Calculated properties

LDA run on AgAlTe2 [No. 122], +3% [100] uniaxial strain, lateral dimensions fixed finished: lowest optical phonon frequency at Γ (imaginary shown as negative) = 37.38 cm^-1
PET-OMAD-S (machine-learned potential) run on ScCu2GaO4 [No. 149], (0001) biaxial strain, ε = -1.5% finished: mean atomic volume = 11.5 Å³/atom
PBEsol run on InGaTeSe [Ima2], -1% uniaxial strain along [100] finished: strain energy per atom = 0.545 meV atom⁻¹, longitudinal stress in uniaxial tension (+) or compression (−) = -0.643 GPa
PET-OMat-S (machine-learned potential) run on CoAu3AgCd3 [No. 99] finished: mean atomic volume = 18.1 Å³/atom
HSE06@PBE run on In4Se3S [No. 156], [1-100] axis strained uniaxially by -0.5% finished: calculated band-gap energy = 1.06 eV
AM05 run on Sn2SiGeO8 [No. 47], (001) biaxial strain, ε = -0.5% finished: mean atomic volume = 10.7 Å³/atom
PBE run on D03-ordered Fe3Al finished: total magnetic moment per atom = 1.49 Bohr magnetons per atom [observed: saturation moment per atom = 1.3 μB]
PBE run on ZnGeN2 [No. 156], [11-20] axis strained uniaxially by +0.8% finished: strain energy per atom = 0.315 meV atom⁻¹, longitudinal stress in uniaxial tension (+) or compression (−) = 1.522 GPa